{"compound": "tetragonal Sr2Au3Ga4Al", "space_group": "P-4m2", "method": "r2SCAN", "formation energy [eV per atom]": -0.61}
{"compound": "Ta3W2Ru", "space_group": "P4/mmm", "method": "r2SCAN", "nearest neighbours (Ta–Ru) [Å]": 2.77, "nearest neighbours (Ta–W) [Å]": 2.77}
{"compound": "orthorhombic Tl2SrO4", "space_group": "Pnma", "method": "r2SCAN", "bulk over shear modulus": 2.63, "longitudinal sound speed [km/s]": 4.39, "transverse sound speed [km/s]": 2.21, "mean sound speed [km/s]": 2.47, "Debye temperature [K]": 302, "minimum lattice thermal conductivity [W/(m K)]": 0.82}
{"compound": "tetragonal Sc4Pt5Al", "space_group": "P4/mmm", "method": "r2SCAN", "states at the Fermi level per eV per atom of its element (Sc 3d)": 0.42, "states at the Fermi level per eV per atom of its element (Pt 5d)": 0.21, "states at the Fermi level per eV per atom of its element (Al 3p)": 0.30}